Calculated properties

We ran HSE06 hybrid DFT on Ir<sub>2</sub>MgAl (space group P4/mmm) and found that its formation energy is -0.9 eV per atom.
When Cd<sub>3</sub>ZnS<sub>3</sub>Te (space group Pm) ((010)-plane biaxial strain: -1%) is calculated with Stillinger-Weber (force field), the E<sub>strained</sub> − E<sub>unstrained</sub> is 1.987 meV per atom and the mean in-plane stress σ<sub>∥</sub> (positive = tensile) is -1.250 GPa.